First-principles data

Al4Ir3RhCo2 (Amm2)
functional: rMS-RPBEl
remark: doubtful: it includes the strain energy of another functional's geometry
formation energy per atom: -0.56 eV per atom

Ta5ZrC4 (No. 156)
functional: hybrid DFT (HSE06)
average DOS within approximately ±0.2 eV of the Fermi level: 0.457 states/eV per atom

GaBa5 (No. 123)
functional: hybrid DFT (HSE06)
theoretical energy gap: 0.00 eV

COTe (No. 160), uniaxially strained by +2% along [11-20], zero transverse strain
functional: HSE06+BSE
ground-state direct-exciton binding energy: 2.872 eV
lowest bright exciton energy: 3.321 eV